Computed values

compound & symmetry & system & method & remark & mean electron mass [m_e] \\
\hline
CdO$_3$Sn & C2/m, monoclinic & under biaxial strain of -1% in the (010) plane & DFT (LDA) & - & 0.13 \\
C$_6$Si$_5$Ti & R3, rhombohedral & - & DFT-PBE & - & 0.70 \\
ordered MoS$_{1.5}$Se$_{0.5}$ & P$\bar{3}$m1, trigonal & applied [1$\bar{1}$00]–[11$\bar{2}$0] shear of +3% & PBE+D3(BJ) & doubtful & 0.71 \\
GaAl3PAs3 & Cm & +1.6% uniaxial strain along [010] & DFT-PBE & - & 0.11 \\
MoSeTe & - & 2D form, biaxially strained in plane by +1.2% & DFT-PBE & - & 0.55 \\
Ge2BiSbS5 & Cm & - & mBJ & doubtful & 0.19 \\
Zr3Si3N8 & R3 & - & revPBE & - & 0.97 \\
O$_3$PbSn & Imma, orthorhombic & - & DFT-PBEsol & - & 0.87 \\
CaPbS$_2$ & P4/mmm, tetragonal & - & GLLB-SC & - & 0.19 \\
Mg$_5$O$_6$Zn & C2/m, monoclinic & under biaxial strain of +1.5% in the (010) plane & revPBE+D3(BJ) & - & 0.32 \\
ZnIn2S4 & Aem2 & - & DFT-PBEsol & - & 0.17 \\
Si2GeO6 & C2 & - & PBE+SOC & - & 0.57 \\
CdSeMoO$_{6}$ & - & 2D form, under an in-plane biaxial strain of -3% & DFT-PBEsol & - & 1.43 \\
Al$_2$As$_5$In$_4$Sb & P1, triclinic & - & mBJ & - & 0.07 \\
WMoTe4 & C2/m & +1.5% uniaxial strain along [010] & rev-vdW-DF2 & doubtful & 0.49 \\
ordered Ga$_{0.25}$Al$_{0.75}$N & P$\bar{4}$3m, cubic & applied [001]–[110] shear of +5.4% & DFT-r2SCAN & doubtful: the result may have an error that comes from the set-up or the analysis & 0.41 \\